Calculations on CdHgSSe (P3m1) with MACE-MPA-0 (machine-learned potential) yield a C44 of 11.23 GPa, a Hill-averaged Poisson ratio of 0.364, a longitudinal acoustic velocity (polycrystalline average) of 3.128 km/s, a transverse wave speed c$_T$ in a polycrystalline solid of 1.445 km/s and a Debye temperature Θ$_D$ from the average sound velocity of 158.4 K.
Calculations on InGaSeTe (P3m1) with PET-OMat-S+D3(BJ) (machine-learned potential) yield a C44 of 9.27 GPa.